Simulation summary

| Crystal | Functional | Result |
|---|---|---|
| Pt (111) grown on V₂GaC (0001), coincidence cell 2 | r2SCAN+rVV10 | work of separation 5.97 J/m²; shortest distance across 2.35 Å; contact potential 0.967 eV |
| I4/mmm Rb2HgO2(110) on R-3m Sb2Te3(0001) | r2SCAN+rVV10 | work of separation 0.291 J/m²; shortest distance across 3.37 Å; interface dipole -0.571 eV |